DFT results

The initial uptake of dicarbonyl(methylcyclopentadienyl)(nitrosyl)molybdenum with no inhibitor on natively oxidised tungsten (modelled by amorphous WO₃ with 4.1 OH per square nanometre) against amorphous SiO₂ with 4.1 OH per square nanometre (under 10 Pa of precursor) was studied in transition-state theory on optB88-vdW//r2SCAN+rVV10 (no better than guessing on published processes) (remark: r2SCAN+rVV10 missed its lab check on sticking probabilities; first steps on ideal surfaces, not a film's selectivity; one patch of a glass that a learned potential made; the limits are for a further step that takes 1 s or no time; the slab has a lower form; this approach missed its lab check on selectivity; uptake on oxidised W may be too low), where its lower limit of log10 of the uptake rate on oxidised W over that on SiO2 (150 °C) equals -3.5 and its upper limit of log10 of the uptake rate on oxidised W over that on SiO2 (150 °C) equals 7.6.